Ti$_6$VW$_3$Si$_6$ [P312, #149] was studied in r2SCAN, where its energy of mixing from Ti3V2Si3 and Ti3W2Si3 in the P63/mcm structure equals -8.678 meV/atom.